* WSSe (Se-W-S upward) sliding atop WSSe (S-W-Se upward) from AbA BcB to AbA CaC stacking, under a vertical pressure of 2 GPa, sites lettered from the bottom, anions in capitals: optB86b-vdW (remark: not checked against measurements; sensitive to the choice of valence shells) formation energy of a shear domain wall within the FK model 1.237 eV/nm, tensile domain-wall energy per unit length in the FK model 1.948 eV/nm, width of a tensile stacking boundary according to the Frenkel-Kontorova model 5.14 nm
* bilayer of MoSiGeN4 (N-Ge-N-Mo-N-Si-N from the bottom) on MoSiGeN4 (N-Si-N-Mo-N-Ge-N from the bottom) sliding from AbBcBbA BcCaCcB to AbBcBbA CaAbAaC stacking, sites lettered from the bottom, anions in capitals: optB86b-vdW (remark: not checked against measurements) formation energy of a shear domain wall within the FK model 1.514 eV/nm, tensile domain-wall energy per unit length in the FK model 2.557 eV/nm, width of a tensile stacking boundary according to the Frenkel-Kontorova model 11.47 nm
* two α-In2Se3-type Al2Se3 layers, the upper one fourfold side down and the lower one fourfold side up, sliding from AcBbA BcCaB to AcBbA CaAbC stacking, sites lettered from the bottom, anions in capitals: r2SCAN+rVV10 (remark: not checked against measurements) formation energy of a shear domain wall within the FK model 0.728 eV/nm, tensile domain-wall energy per unit length in the FK model 1.246 eV/nm, width of a tensile stacking boundary according to the Frenkel-Kontorova model 8.58 nm
* bilayer of H-MoSTe (S-Mo-Te from the bottom) on H-MoSTe (Te-Mo-S from the bottom) sliding from AbA BcB to AbA CaC stacking, sites lettered from the bottom, anions in capitals: DFT (LDA) (remark: not checked against measurements; rough, as the gap is nearly or fully closed) formation energy of a shear domain wall within the FK model 1.079 eV/nm, tensile domain-wall energy per unit length in the FK model 1.713 eV/nm, width of a tensile stacking boundary according to the Frenkel-Kontorova model 5.32 nm